- monoclinic K2BaPb2Te4 (C2/m): PBEsol mean distance between the potassium site and the 14 closest atoms 4.024 Å